First-principles data

| Compound | Case | Theory | Remark | Mean absolute nuclear quadrupole coupling constant C_Q of oxygen-17 across 10 sites [MHz] | Lower end of the range of ¹⁷O C_Q magnitudes across 10 sites [MHz] | Unsigned ¹⁷O QCC (C_Q), max. over 10 sites [MHz] | Spread (1 s.d.) in the absolute value of the nuclear quadrupole coupling constant C_Q of ¹⁷O among 10 sites [MHz] |
|---|---|---|---|---|---|---|---|
| non-crystalline In–Ga–Zn oxide with [In]:[Ga]:[Zn] = 4:1:1 | O atom (of those within 4 Å) whose 1s level changes most at an O vacancy holding one H (charge -1; with two electrons trapped on metals) | LAK on r2SCAN geometries | such values missed their lab check; a learned potential made the glass; most sites may ionize in a larger cell; some sites aren't minima in HSE06; some sites include a lasting rearrangement of the glass; most sites are probably less stable than at charge +1 | 3.29 | 0.90 | 5.45 | 1.40 |